Simulation summary

crystal  space group  method  formation enthalpy [eV/atom]
SrCaPd2In  Cc  DFT-r2SCAN  -0.7
Na4MnNiCl8  P2/m  DFT-PBE  -1.4